Calculated properties

Pt₃PdNi₄ (P4mm), Cu dopant on a Ni site (Cu(Ni)) (site 2 of 4), 6.25% Cu substitution / PBEsol / cell length a: 2.689 Å / c lattice constant: 14.17 Å / mean dopant–neighbour distance over the 12 closest atoms: 2.641 Å / lattice volume change on a per-atom basis: 0.221 %
B2 CoGa, As dopant on a Ga site (As(Ga)), site fraction 1/16 / PBEsol / cell length a: 2.845 Å / mean dopant–neighbour distance over the 8 closest atoms: 2.398 Å / lattice volume change on a per-atom basis: 0.522 %
Hf₂MnPd₉ (P4/mmm) / r²SCAN / cell length a: 3.959 Å / c lattice constant: 11.88 Å
Ag2Cr3TaS8 (R-3m) / PBEsol / cell length a: 7.228 Å / c lattice constant: 17.09 Å
YSc₇N₈ (Pmmm), Al dopant on a Sc site (Al(Sc)) (site 3 of 4), site fraction 1/14 / r²SCAN / cell length a: 3.200 Å / b lattice parameter: 4.539 Å / c lattice constant: 12.84 Å / mean dopant–neighbour distance over the 6 closest atoms: 2.226 Å / lattice volume change on a per-atom basis: -1.306 %
Ca₄N₂BrI (R3̄m) / r²SCAN / cell length a: 3.756 Å / c lattice constant: 42.35 Å
MgHfPtPd (F-43m) / r²SCAN / cell length a: 6.472 Å
BaCaIr₂N₂ (P4̄m2) / r²SCAN / cell length a: 3.751 Å / c lattice constant: 7.895 Å